First-principles data

rhombohedral AgCoCu2 (11-20) surface (space group R3m), thickness t = 3.9 Å | r²SCAN | net magnetization: 0.47 μB per atom
orthorhombic GaPdPr (space group Pnma) | GGA-PBEsol | net magnetization: 0.75 μB per atom
orthorhombic CuGeO3 | rVV10 (remark: not the ground state) | net magnetization: 0.20 μB per atom
cubic Al2MnV (110) surface (space group F-43m), thickness t = 16.6 Å | HLE16 | net magnetization: 1.81 μB per atom